LaYIrPd (space group F-43m) was studied in r2SCAN meta-GGA, where its bare Drude plasma energy equals 5.05 eV, its lowest plasmon energy equals 11.17 eV, its −ε1/ε2 at 633 nm equals 0.06, its absorptance averaged over the solar spectrum in the opaque limit equals 44 %, its T_lum (film thickness 10 nm) equals 32 % and its average interband dielectric loss factor ε″ over the 800–2500 nm band equals 21.